{"compound": "CCHCHC on I-precovered Rh(111) (3.0 I/nm²)", "system": "periodic surface cell of 1.01 square nanometres", "method": "rev-vdW-DF2", "d_min(C–Rh), adsorbate C to surface Rh [angstrom]": 1.96, "length of the longest C-C bond within the adsorbed species [angstrom]": 1.46, "carbon–hydrogen bond length in the adsorbate [angstrom]": 1.09}